HSE06 + spin-orbit coupling predicts that valence-band holes in PbTi(PO4)2 in C2/c has a thermoelectric power at 300 K and a carrier density of 1e+18 cm⁻³ of 743 μV/K, a thermoelectric power at 300 K and a carrier density of 1e+19 cm⁻³ of 545 μV/K, a thermoelectric power at 300 K and a carrier density of 1e+20 cm⁻³ of 346 μV/K and a thermoelectric power at 300 K and a carrier density of 1e+21 cm⁻³ of 148 μV/K.

r2SCAN meta-GGA gives Zr2Ni2InSb in I-42d a high-frequency dielectric constant of 20.9, an ε_ion of 5.68, a refr. index of 4.57, an optical anisotropy Δn of 0.018, a below-gap reflectance of 0.411 and an α_e of 23.7 Å³ per formula unit.